| Compound | Symmetry | System | Functional | Result |
|---|---|---|---|---|
| Al2Ga2N3As | P3m1 | -2.4% uniaxial strain along [0001] | r2SCAN | N(E) within ~0.2 eV of EF 0.077 states/eV per atom; energy relative to the unstrained structure 5.821 meV/atom; uniaxial stress σ (positive in tension) -5.644 GPa |
| Sn₃PbTe₄ | Pm3̄m | - | r2SCAN | heat of formation -0.3 eV atom⁻¹ |
| Mn₃Fe₃PtNi | P4mm | - | PET-OMat-S (machine-learned potential) | bulk modulus B 65 GPa |
| Zn7HgSe7Te | P3m1 | +1% uniaxial strain along [0001] | HSE06 | calculated bandgap energy 1.0 eV |
| NaTi₂Cl₆ | P3̄1m | - | r2SCAN | heat of formation -1.9 eV atom⁻¹ |
| TiNb2Ga3 | Cmmm | on the lattice of TiV2Ga3 | WC | N(E) within ~0.2 eV of EF 0.355 states/eV per atom |
| RuFeP₄ | P2/m | biaxially strained by +2% in the (001) plane | HSE06 | a-axis length 5.088 Å; lattice constant b 2.838 Å; lattice parameter c 5.723 Å; mass density 5.642 g/cm³; average nearest-neighbour interatomic distance 2.263 Å; shortest Fe nearest-neighbour distance 2.259 Å |
| Ru8Cu | I4/mmm | - | HSE12 | N(E) within ~0.2 eV of EF 0.556 states/eV per atom |